[PBE] Sn2CuCo (No. 164), -2.4% (11-20) biaxial strain: calculated E_gap = 0.00 eV
[rigid-ion Morse (force field)] SnGeSi4O12 (No. 5): cell volume per atom = 14.1 Å³ per atom